Compound; Space group; Method; Result
orthorhombic yttrium copper silicide Y3Cu4Si4; #71; r²SCAN; "CIELAB lightness 74; CIELAB red-green coordinate a* 2; b* value -1; chroma C* 2"
hexagonal intermetallic LaPdAu4; #187; r²SCAN; "number of electrons in occupied 5d states per Au atom 9.7; band center ε_5d − EF of occupied Au states -4.84 eV"
trigonal intermetallic Mg2Ag9Al4; #164; r²SCAN; "number of electrons in occupied 4d states per Ag atom 9.8; band center ε_4d − EF of occupied Ag states -5.46 eV; number of electrons in occupied 3p states per Al atom 2.9; band center ε_3p − EF of occupied Al states -3.37 eV"
tetragonal intermetallic Nb14WAl; #123; r²SCAN; "optical dielectric constant (real part, 633 nm) -11; ε2 at 633 nm 21"
Fe3Rh3Si2; R3m; r²SCAN; average volume per atom 12.6 Å3/atom
monoclinic C10H10ClN3O2S; #9; r2SCAN+rVV10 shifted to the HSE06 gap; "refractive index at 589 nm nearly normal to the ab plane 1.60; index of refraction along b at a wavelength of 589 nm 1.84; index of refraction at 4° to the a-axis for a wavelength of 589 nm 1.95"
MgCu6In; Amm2; r²SCAN; "wavelength of the dip in reflectivity 460 nm; reflectivity at the dip wavelength 49 %"
Ba3InAlGe2; Imm2; r²SCAN; "C44 20.2 GPa; C55 13.4 GPa; C66 30.2 GPa"
MgPdAu6; P-6m2; r²SCAN; "free-carrier plasma frequency 6.53 eV; vF,rms 9.17 ×10⁵ m/s; electrical resistivity times electron MFP 11.4 ×10⁻¹⁶ Ω m²; minimum unscreened plasma frequency 6.28 eV; largest intraband plasma frequency 7.00 eV; ρ × λ (best axis) 10.4 ×10⁻¹⁶ Ω m²"
Sc3Mg3Pd2; P-62m; r²SCAN; enthalpy of formation -0.48 eV/atom
rhombohedral intermetallic Ba2PdAgAl6; #166; r²SCAN; "number of electrons in occupied 5p states per Ba atom 6.0; band center ε_5p − EF of occupied Ba states -14.05 eV; number of electrons in occupied 4d states per Pd atom 9.4; band center ε_4d − EF of occupied Pd states -4.53 eV; number of electrons in occupied 4d states per Ag atom 9.7; band center ε_4d − EF of occupied Ag states -5.52 eV"
tetragonal intermetallic SrCo4Ga8; #139; r²SCAN; magnetic moment on the cobalt atom 1.46 Bohr magnetons
Tl2AgCu2Br6; C2/m; r2SCAN+rVV10; enthalpy of formation -0.56 eV/atom
monoclinic manganese chromium oxide Mn5CrO8; #12; r²SCAN; average spin moment per Cr atom including induced moments 2.86 Bohr magnetons
monoclinic lithium thorium tin selenide Li2ThSnSe4; #10; r2SCAN+rVV10; conduction-band effective mass 0.82 m_0
cubic intermetallic Y2ZnIn; #225; r²SCAN; "CIELAB lightness 79; CIELAB red-green coordinate a* 1; b* value -1; chroma C* 1"
orthorhombic rubidium cadmium hafnium fluoride RbCdHfF7; #63; r²SCAN; "Vzz(Hf) -4.62 ×10²¹ V/m²; EFG asymmetry parameter η at the Hf site 0.83; Hf quadrupolar coupling magnitude 376 MHz; highest zero-field quadrupole resonance frequency of the Hf nuclei 74.7 MHz"
CdSb2; Pna21; r2SCAN+rVV10; energy separation between the two highest valence bands 0.00 eV
defect chalcopyrite CdAl2Te4; I-4; r2SCAN+rVV10; "C11 48.4 GPa; C12 21.0 GPa; C13 27.9 GPa; C33 48.1 GPa; C44 26.8 GPa; C66 22.7 GPa"
monoclinic cesium barium chromium oxide CsBaCrO4; #11; r2SCAN+U; "Vzz(Cs) 4.91 ×10²¹ V/m²; EFG asymmetry parameter η at the Cs site 0.55; Cs quadrupolar coupling magnitude 0.408 MHz; highest zero-field quadrupole resonance frequency of the Cs nuclei 0.085 MHz; Vzz(Ba) -6.35 ×10²¹ V/m²; EFG asymmetry parameter η at the Ba site 0.56"
rhombohedral calcium europium selenide CaEuSe2; #166; r2SCAN+rVV10; magnetic moment 1.75 μB per atom
orthorhombic intermetallic VW2Mo3; #65; r²SCAN; "number of electrons in occupied 3d states per V atom 3.8; band center ε_3d − EF of occupied V states -1.94 eV; number of electrons in occupied 5d states per W atom 4.9; band center ε_5d − EF of occupied W states -2.82 eV; number of electrons in occupied 4d states per Mo atom 5.2; band center ε_4d − EF of occupied Mo states -2.85 eV"
cubic barium cerium technetium oxide Ba2CeTcO6; #225; r2SCAN shifted to the HSE06 gap; "direct absorption coefficient at 589 nm 0.00 per μm; η_max of an ideal 0.5 μm thick solar cell (direct transitions only) 7.9 %"
trigonal Ba3OS2; #164; r²SCAN; r2SCAN band gap without spin-orbit coupling 2.45 eV
tetragonal intermetallic MgPt6Sn; #123; r²SCAN; "reflectance at a wavelength of 450 nm 65 %; reflectance at a wavelength of 550 nm 63 %; reflectance at a wavelength of 633 nm 60 %; reflectance at a wavelength of 650 nm 60 %"
tetragonal yttrium vanadium oxide YVO4; #141; r²SCAN; "DOS effective mass md* of the conduction band 1.2 m_0; 300 K effective density of conduction-band states NC 3.4e+19 per cm³; energy separation between the two lowest conduction bands 0.62 eV; effective mass (holes) 4.1 m_0; m*_DOS,h 6.0 m_0; Nv at room temperature 3.7e+20 per cm³"
monoclinic intermetallic CoNiGa3; #10; r²SCAN; g(EF) 0.40 per eV per atom
trigonal Ca9Sb3N2; #164; r2SCAN+rVV10; average volume per atom 24.8 Å3/atom
orthorhombic intermetallic NbW; #65; r²SCAN; "reflectance at a wavelength of 450 nm 56 %; reflectance at a wavelength of 550 nm 58 %; reflectance at a wavelength of 633 nm 60 %; reflectance at a wavelength of 650 nm 61 %"
tetragonal intermetallic La2NiIr4Sn3; #115; r²SCAN; "number of electrons in occupied 5d states per La atom 2.1; band center ε_5d − EF of occupied La states -2.62 eV; number of electrons in occupied 4f states per La atom 0.2; band center ε_4f − EF of occupied La states -1.84 eV; number of electrons in occupied 3d states per Ni atom 8.8; band center ε_3d − EF of occupied Ni states -1.63 eV"
orthorhombic TlSO3F; #62; r²SCAN; "modulus of rigidity 7.9 GPa; elastic modulus 21.4 GPa; Poisson's ratio 0.35; density ρ 5.18 g/cm3; bulk modulus (K) 22.9 GPa; universal anisotropy index A^U 1.3"
monoclinic C8H24Br3N4O4Pd; #5; r2SCAN+rVV10; "CIELAB lightness 34; CIELAB red-green coordinate a* 15; b* value -2; chroma C* 15"